First-principles data

crystal	symmetry	case	method	remark	result
CH₄ adsorbed on dehydrated a-SiO₂ with strained, exposed Si sites and a free OH density of 1.4 nm⁻²	-	0.69 intact molecules per nm²	HSE06-D3//r2SCAN+rVV10	the same calculation in r2SCAN+rVV10 missed its lab check; one small patch, and a learned potential made the glass; the surface is metastable, as it has a lower form	E_ads (negative for stable adsorption) -0.28 eV
β-silicon nitride	No. 176	substitutional Se impurity at the N site, 3-coordinate N site, mean N–Si bond length 1.74 Å, spin-only moments 0 μB (charge +1) and 1 μB (charge 0), charge 0 in a higher-lying local minimum	HSE06	one charge is never the lowest (negative U); such values missed their lab check	Franck–Condon energy EFC in final charge state +1, from the ground-state geometry of initial charge state 0 1.72 eV; Huang–Rhys factor for lattice relaxation after the charge-state change 0 → +1, evaluated in charge state +1 29; 1D effective phonon energy ħΩ, charge +1, +1/0 CCD 54 meV; 1D effective phonon energy ħΩ, charge 0, +1/0 CCD 53 meV; spectral width of the emission at T = 0 K (h⁺ capture, initial q = 0) 0.79 eV
a 6-atom Nb cluster on Ru(0001)	-	lowest flat-lying form	r2SCAN+rVV10	-	min. d(Nb–Nb), intracluster 2.75 Å; nearest-neighbour distance to surface Ru 2.32 Å; total Bader charge of the cluster 3.61 e; Σm_Hirshfeld over the cluster atoms (spin only) 0.0 Bohr magnetons; E_adh (vs. isolated cluster at its as-adsorbed geometry, positive if bound) 27.12 eV
gas-phase reaction [FeCl2]2 → 2 FeCl2	-	-	a collision-limit estimate on r2SCAN-D4//PBE0-D3(BJ)	not checked against measurements; a ground state's spin is unsure	upper bound on log10(k∞/s⁻¹) at 200 °C 1.0; upper bound on log10(k∞/s⁻¹) at 300 °C 4.0; upper bound on log10(k∞/s⁻¹) at 400 °C 6.2
gaseous TaCl4(OAc)	-	name: (acetato)tetrachlorotantalum	ωB97X-D3(BJ)	-	vibrational zero-point energy 1.564 eV
amorphous In-Zn oxide (In:Zn = 1:3)	-	Zn atom (neighbours O at 1.93, 1.98 and 2.00 Å; H at 1.69 Å; nearest metal Zn at 2.83 Å; 1.69 Å from the defect) at an O vacancy holding one H (charge +1; as H on metal; the missing O was bonded to 1 In and 3 Zn; nearest metals Zn at 1.9 Å, Zn at 2.0 Å, In at 2.3 Å, Zn at 2.4 Å and Zn at 3.1 Å)	LAK on r2SCAN geometries	such values missed their lab check; a learned potential made the glass	zinc-67 quadrupolar coupling C_Q 9.5 MHz; EFG asymmetry parameter η 0.43
substrate-free brookite-type TiO₂ film ((010) orientation, 4 cation layers)	-	Miller indices referred to a 9.2 × 5.4 × 5.1 Å cell, clean surface	HSE06 on r2SCAN+rVV10 geometries	not checked against measurements; the k-mesh can miss a band edge	mean electron affinity χ of the two faces, referenced to the bulk conduction band minimum 4.22 eV
O adlayer on the W(110) surface	-	1.14 nm² of surface per periodic cell	rev-vdW-DF2	-	electron work function at a surface coverage of 0.9 nm⁻² 5.04 eV; average Bader charge per adsorbate at a coverage of 0.9 nm⁻² -1.12 e; electron work function at a surface coverage of 2.6 nm⁻² 5.02 eV; average Bader charge per adsorbate at a coverage of 2.6 nm⁻² -1.13 e; electron work function at a surface coverage of 5.3 nm⁻² 5.16 eV; average Bader charge per adsorbate at a coverage of 5.3 nm⁻² -1.10 e
an interstitial N2 molecule in amorphous In-Zn oxide (In:Zn = 2:1)	-	charge 0, as an N2 molecule, with N bonded to Zn at 2.32 Å, and N bonded to no metal	r2SCAN	a learned potential made the glass	internuclear separation of the bonded N–N pair 1.095 Å; highest harmonic vibrational frequency of the defect atoms (host fixed) 2365 cm⁻¹; mean Bader atomic charge QB of the specified N atoms -0.06 e
amorphous InGaZnO4 of low density (5.24 g/cm³)	-	H atom (neighbours Zn at 1.77 Å (which has 4 O), In at 2.38 Å (5 O); nearest O at 2.29 and 2.43 Å) with the most spin in its sphere at interstitial H (charge 0; as H on metal; nearest metals Zn at 1.8 Å, In at 2.4 Å, Zn at 2.6 Å, In at 2.7 Å and Zn at 2.8 Å)	LAK on r2SCAN geometries	a learned potential made the glass; the structure isn't a minimum in HSE06; this form is never the stable one in HSE06	isotropic ¹H HFCC 810 MHz; ¹H hyperfine interaction along the principal axis of weakest coupling 806 MHz; principal hyperfine parameter Aii of ¹H (second largest in magnitude) 809 MHz; ¹H A-tensor principal value (largest by absolute value) 816 MHz
free pair of neutral mercury and thallium atoms	-	energetically lowest electronic state obtained	scalar-relativistic r2SCAN	-	energy gap between the two lowest electronic configurations found at 0.45 Å 0.61 eV; energy gap between the two lowest electronic configurations found at 0.6 Å 0.59 eV; energy gap between the two lowest electronic configurations found at 1.3 Å 0.68 eV; energy gap between the two lowest electronic configurations found at 1.5 Å 0.13 eV; energy gap between the two lowest electronic configurations found at 1.6 Å 0.54 eV; energy gap between the two lowest electronic configurations found at 2.4 Å 0.86 eV
reaction of [Pt(OH)₄(H₂O)₂] with H⁺ and Cl⁻ in water to give [PtCl(OH)₃(H₂O)₂] and H₂O	-	-	PBE0-D3(BJ)/SMD//B3LYP-D4 with no outer waters and a literature proton hydration energy	not checked against measurements, and ωB97M-V/SMD's mean absolute error on binding constants is 8.1 log units	log10(Keq) at T = 25 °C 16.2
Hf(NEt2)4 adsorbed on hydroxylated monoclinic ZrO2(-111), with 4.5 bridging OH per nm²	-	0.56 intact molecules per nm²	rev-vdW-DF2//r2SCAN+rVV10	not checked against measurements; at best metastable, as a reacted form is lower in r2SCAN+rVV10	E_ads (negative for stable adsorption) -1.24 eV
amorphous Ga-Zn mixed oxide with a molar Ga-to-Zn ratio of 2:1	-	O atom (bonded to 2 Ga and 1 Zn; 3.50 Å from the defect) at an O vacancy holding one H (charge +1; as H on metal; the missing O was bonded to 2 Ga and 1 Zn; nearest metals Ga at 1.8 Å, Zn at 2.0 Å, Ga at 2.5 Å, Zn at 3.1 Å and Ga at 3.3 Å)	LAK on r2SCAN geometries	such values missed their lab check; a learned potential made the glass	¹⁷O quadrupolar coupling constant C_Q 4.31 MHz
orthorhombic CaZrO3	Pnma	-	HSE06 on r2SCAN+rVV10 geometries	-	calculated E_gap 5.7 eV
silicon atom replacing iridium at the Σ3 [11̄0](111) symmetric tilt grain boundary in IrAl of CsCl type	-	most open Ir substitutional site, solute coverage 1/0.62 nm⁻²	r2SCAN	not checked against measurements	impurity segregation energy with respect to a substitutional lattice site in bulk IrAl (negative if bound) -2.45 eV
a free-standing (011) film of 8 cation layers cut from polar orthorhombic (Pca21) Hf0.5Zr0.5O2	-	polar axis c, Hf and Zr in alternate planes, with 2 H2O taken up on each face per 37 Å² cell	r2SCAN+rVV10	not checked against measurements; it may have no barrier to the lower form; only metastable	layer-averaged cation Bader charge (cation layer 1, numbered from the positive face of the polarisation) 2.64 e; layer-averaged cation Bader charge (cation layer 2, numbered from the positive face of the polarisation) 2.68 e; layer-averaged cation Bader charge (cation layer 3, numbered from the positive face of the polarisation) 2.66 e; layer-averaged cation Bader charge (cation layer 4, numbered from the positive face of the polarisation) 2.67 e; layer-averaged cation Bader charge (cation layer 5, numbered from the positive face of the polarisation) 2.67 e; layer-averaged cation Bader charge (cation layer 6, numbered from the positive face of the polarisation) 2.67 e
Ir cluster of 5 atoms on the hydroxylated α-Al₂O₃(0001) surface, with 15.3 bridging OH per nm²	-	most stable structure located, not reacted with the substrate	r2SCAN+rVV10	this method missed its lab check	energy gain per atom on clustering of isolated adatoms (positive if clustering is favorable) 2.79 eV; detachment energy of one atom to an isolated adatom 3.31 eV; formation energy per atom relative to the bulk metal 3.39 eV; binding energy per atom relative to free atoms (positive = bound) 4.19 eV; fragmentation energy into adsorbed clusters of 3 and 2 atoms 3.99 eV
polar o-phase (Pca21) Hf₀.₅Zr₀.₅O₂ (001) film with 6 layers of metal ions and vacuum on both sides	-	polar axis c, Hf and Zr in alternate planes, 1×2 cell, with 2 × (OH⁻ added on the positive face and H⁺ added on the negative face), doped with 1 Ti for Hf per 53 Å² cell, dopants in the outermost cation layer at the polarization's negative face	r2SCAN+rVV10	not checked against measurements	site-averaged titanium effective coordination number 4.3; average nearest-neighbor bond length of Ti 1.884 Å; average Bader effective charge of Ti 2.23 e; mean bond-vector change far from the dopant atoms 0.01 Å
free pair of neutral mercury and bismuth atoms	-	lowest-energy state found, separate α and β spatial orbitals	scalar-relativistic CCSD(T)	unlike r2SCAN's	net unpaired electron count at an internuclear distance of 2.4 Å 1
the reaction cyclo[C(CCH2)CCHCHCH]* → cyclo[C(C)CCHCHCH]* + CH2* on Ni/Si-terminated NiSi(111)	-	-	r2SCAN+rVV10//rev-vdW-DF2	the same calculation in rev-vdW-DF2 missed its lab check; the barrier may be too low, as DFT didn't follow the whole path	energy barrier for the surface reaction from the adsorbed initial state 1.62 eV
the gas-phase reaction Al(CH3CH(CH2)CH3)3 → Al(CH3CH(CH2)CH3)2 + CH3CH(CH2)CH3	-	-	ωB97M-V//PBE0-D3(BJ)	not checked against measurements	ΔHr(T = 298 K) 343.8 kJ/mol
a-In–Ga–Zn–O with cation ratio In:Ga:Zn = 3:1:2	-	O atom (bonded to 1 In, 1 Ga and 2 Zn; 3.13 Å from the defect) at an O vacancy holding one H (charge +1; as H on metal; the missing O was bonded to 2 In and 2 Zn; nearest metals Zn at 1.9 Å, In at 2.1 Å, In at 2.9 Å, Zn at 3.1 Å and Ga at 3.1 Å)	r2SCAN	such values missed their lab check; a learned potential made the glass; the sign means little, as η is near 1	¹⁷O quadrupolar coupling constant C_Q 3.29 MHz; EFG asymmetry parameter η 0.94
Si(100)-(2×1) surface made up of H–Si–Si–OH dimers with all OH groups on one side of the row	-	band of the bend of OH bonded to Si (3 modes per cell) at the reacting site before the step O-H* + HfCl4 → O-HfCl3* + HCl, cell covering 1.2 square nanometres	PBEsol	not checked against measurements	IR band intensity per simulation cell (electric field along the surface normal) 83 km/mol
an intermediate of the gas-phase ligand exchange Sc(N(CH3)2)3 + AlH3 → ScH(N(CH3)2)2 + AlH2(N(CH3)2)	-	singlet, with both the old and the new bonds	ωB97X-D3(BJ)	-	d(Al–N) for the bond formed by the reaction 1.93 Å; Mayer bond index of the Al-N bond that the reaction creates 0.65
cubic zirconium nitride	No. 225	free-standing [100] NW (diameter 0.78 nm), 18-atom Zr₉N₉ repeat unit, axial transport at 300 K	r2SCAN	not checked against measurements	ballistic conductance Gb 5.49 G₀; ballistic Landauer conductance per cross-sectional area G/A 0.901 ×10¹⁵ S/m²; bulk-normalized ballistic conductance per area 0.858; CRTA conductivity divided by the bulk value at identical τ 0.726
Hf₀.₅Zr₀.₅O₂ in the tetragonal P42/nmc structure with Sr replacing 9.38% of the cations, charge-balanced by vacancies on 4.69% of the O sites	-	cell and ions relaxed to zero stress, single Zr₁₅Hf₁₄Sr₃O₆₁ SQS cell	HSE06 on r2SCAN+rVV10 geometries	the same calculation in r2SCAN+rVV10 missed its lab check; the tetragonal cell is distorted, and is tetragonal only on average; nearer to cubic than to tetragonal	energy relative to the polar orthorhombic Pca2_1 phase -40.9 meV per formula unit
perovskite RbTaO3	-	stress-free, space group Amm2, pseudocubic axes a ≤ b ≤ c	PBEsol	its symmetry isn't settled; one mode may be slightly unstable	lattice parameter along the a axis 4.019 Å; lattice constant b 4.036 Å; length of lattice vector c 4.038 Å; volume per f.u. 65.49 Å^3
the reaction Ti(CH3NCH2)* → Ti* + CH3NCH2* on Si-terminated C49-TiSi2(021) (axes a < c < b)	-	-	RPBE//rev-vdW-DF2	the surface itself rearranges	energy barrier for the surface reaction from the adsorbed initial state 1.58 eV
aluminum arsenide	-	substitutional Ir impurity at the Al site	HSE06	spin-orbit coupling matters here, and is left out; less sure for a partly filled d or f shell; a charge may not be stable	(2+/1+) thermodynamic transition level above the valence band edge 0.06 eV; (2+/1+) thermodynamic transition level below the conduction band edge 2.03 eV
[In(C₃H₁₁N₂)(OH)(H₂O)₄]³⁺ in aqueous solution	-	octahedral, singlet, ligand bound by 1 amine N, protonated at amine N; ligand, in any protonation state: 1,3-diaminopropane	B3LYP-D4/C-PCM with no outer waters	-	highest normal-mode frequency (harmonic) 3806 cm⁻¹
germanium	-	Ti interstitial defect, M_tot = 2 μ_B at q = +2, M_tot = 3 μ_B at q = +1	HSE06	such values missed their lab check	emission FWHM at 0 K for electron capture in charge state +2 0.07 eV; spectral width of the emission at T = 0 K (h⁺ capture, initial q = +1) 0.07 eV